Q: What does r²SCAN+rVV10 give for the reaction WCl5 → WCl4* + Cl* on amorphous SiO2 with 4.1×10¹⁴ OH/cm² (1.45 nm² periodic slab model) (remark: one patch of a glass that a learned potential made; the slab has a lower form)?
A: The length of the new Cl-Si bond in the product is 2.06 angstrom.

Task: estimate the CCSD(T)//ωB97X-D3(BJ) result for F-atom loss on electron ionization of gaseous Si2F6 (products: SiF3SiF2⁺ + F + 2 e⁻) (parent molecule: hexafluorodisilane) (remark: not checked against measurements).
Answer: thermochemical onset at 0 K 15.11 eV

Task: estimate the HSE06 result for a Si vacancy near the interface of SiO2 on Si(001) under 1.5% biaxial tension (2.1 Å deep on the Si side of interface 1, 4 Si bonds at the site) (remark: one site in one model; shallow levels aren't counted; the defect moves or rebonds away from this site; includes a wider rearrangement of the stack).
Answer: stable charge state q for EF = EV (Si) 2 e and thermodynamically stable charge state for EF at the Si CBM 0.00 e

Task: estimate the B3LYP-D4/C-PCM result for the third transition state in the aqueous cleavage of the Ge-H bond of GeF3-H by HF2⁻ (3 further explicit waters, etchant at 1 mol/L, associative path; at this point: Ge-H breaks and H transfer).
Answer: interatomic distance r(Ge-H) for the bond to the departing group 1.857 angstrom and imaginary frequency magnitude 426 cm-1

Q: What does a collision-limit estimate on ωB97M-V//PBE0-D3(BJ) give for the gas-phase reaction ZrCl3(StBu) → ZrCl3 + StBu (remark: not checked against measurements)?
A: The log10 of an upper bound on the high-pressure rate constant in s⁻¹ at 200 °C is -19.2, the log10 of an upper bound on the high-pressure rate constant in s⁻¹ at 300 °C is -12.5 and the log10 of an upper bound on the high-pressure rate constant in s⁻¹ at 400 °C is -7.8.

Q: What does transition-state theory on r²SCAN-D4//PBE0-D3(BJ) with Lindemann falloff give for the gas-phase reaction CH3C(CH2)NC(CH3)NCCH2 → CH3C(CH2)NCCH2 + CH2CNH (remark: the same calculation in ωB97M-V missed its lab check on main-group rates)?
A: The log10 of the rate constant in s⁻¹ at 300 °C in 100 Pa of N2 is -5.7.

Task: estimate the r²SCAN result for the perfect 60° dislocation in ZnS (space group No. 216) (dislocation with b = 1/2⟨110⟩ lying along ⟨110⟩ in the (111) slip plane, lowest-lying core structure located, periodic dipole model, 18 Å between cores) (remark: not checked against measurements; a split core, whose energy depends on the cell; depends a little on where the elastic correction puts the line).
Answer: Ec at r0 = b, S/Zn core average 0.469 eV/Å

Q: What does optB88-vdW//rev-vdW-DF2 give for loss of one H atom from adsorbed CH3CH2CH3 to the surface, forming CH3CHCH3* and H*, on Al-terminated Al3Ti(110) (remark: not checked against measurements)?
A: The reaction energy relative to isolated adsorbed species, without coadsorbate interactions is 0.54 eV.

Task: estimate the optB88-vdW//r²SCAN+rVV10 result for bis(cyclopentadienyl)dihydridomolybdenum adsorbed on clean TiN(100) (1.16 nm² periodic slab model) (remark: not checked against measurements; crowded by its periodic images; the adsorbed molecule has a nearly broken bond).
Answer: adsorption energy for molecular (undissociated) adsorption, negative if favorable -2.03 eV

Q: What does rev-vdW-DF2 give for WO2F* on W(110) (remark: this method missed its lab check on binding energies)?
A: The harmonic Gibbs free energy of adsorption at 10 Pa and 200 °C is -3.76 eV, the harmonic Gibbs free energy of adsorption at 10 Pa and 300 °C is -3.46 eV and the harmonic Gibbs free energy of adsorption at 10 Pa and 400 °C is -3.17 eV.

Q: What does r²SCAN ΔSCF on r²SCAN+rVV10 geometries give for an O atom (bonded to O of the surface; accepting 2 H bonds from O) of adsorbed atomic O on hydroxylated α-Al2O3(0001), with 15.3 bridging OH per nm² (coverage 0.73 per nm²)?
A: The ΔBE_initial(O 1s) vs. substrate peak is 0.85 eV.

Task: estimate the HSE06 on r²SCAN geometries result for a Ga atom (bonded to 4 O at 1.82 to 1.94 Å) in amorphous InGaZnO4 (cooled at 270 K/ps) (defect-free, quenched sample 7) (remark: such values missed their lab check; a learned potential made the glass).
Answer: NQCC C_Q for Ga-71 18.9 MHz

Q: What does scalar-relativistic r²SCAN give for an isolated pair of neutral F and Ar atoms (lowest electronic state found, spin-unrestricted)?
A: The expectation value of the S² operator with the atoms 1.4 Å apart is 0.75, the expectation value of the S² operator with the atoms 1.5 Å apart is 0.75, the expectation value of the S² operator with the atoms 1.6 Å apart is 0.75, the expectation value of the S² operator with the atoms 1.8 Å apart is 0.75, the expectation value of the S² operator with the atoms 2 Å apart is 0.75 and the expectation value of the S² operator with the atoms 2.2 Å apart is 0.75.

Q: What does PBEsol on HSE06 geometries give for substitutional indium next to substitutional gallium (In_Si–Ga_Si) in c-Si (charge -1, spin 1/2, about C3v symmetry, nucleus: In with 3 Si at 2.52 Å and 1 Ga at 2.68 Å, part of the defect, 2.68 Å from the atom with the most spin)?
A: The Voronoi spin population of the atom is 0.187 electrons.

Task: estimate the ωB97X-D3(BJ) result for gaseous NbOBr⁺ (doublet, cation of: bromooxoniobium).
Answer: distance between Nb and O 1.641 angstrom, distance between Nb and Br 2.358 angstrom and Br–Nb–O angle 110 deg

Task: estimate the optB86b-vdW on r²SCAN geometries result for vacancy-mediated gallium diffusion in CuAl2 (space group No. 140) (substituting for Al, as a complex with a vacant Al site) (remark: the same calculation in r2SCAN missed its lab check; an upper bound).
Answer: extrinsic diffusion activation energy (fixed vacancy concentration) 0.50 eV